DFT results

DFT-LDA predicts that SnTaNbO6 [Cm] (-1% biaxial strain in the (001) plane) has a strain energy of 1.912 meV/atom and an average in-plane stress (tensile positive) of -2.213 GPa.

MACE-MPA-0 (machine-learned potential) predicts that Co2HfSi2 [I4/mmm] (+2.4% shear strain between [100] and [001]) has a strain energy of 2.542 meV/atom and a shearing stress (τ) of 2.509 GPa.

GGA-PBEsol predicts that ordered MgS0.5Te0.5 [R3m] (+3% (0001) biaxial strain) has a strain energy of 11.44 meV/atom and an average in-plane stress (tensile positive) of 2.164 GPa.

GGA-PBEsol gives Ca2SSe [P4/mmm] (+0.75% biaxial strain in the (001) plane) a strain energy of 1.119 meV/atom and an average in-plane stress (tensile positive) of 1.013 GPa.